[HSE06 + SOC] InGaAs (In content 43.75%)/In0.1875Al0.8125As0.75Sb0.25 interface grown on In0.5Al0.5As(001): E_c(second layer) - E_c(first layer) = 0.860 eV, E_v(first layer) - E_v(second layer) = 0.136 eV, theoretical energy gap of the first layer = 0.645 eV, theoretical energy gap of the second layer = 1.64 eV
[r²SCAN with hybrid band edges] amorphous Al2Be2O5 on GaN (remark: a learned potential made the glass): VBO (barrier for holes) = 1.73 eV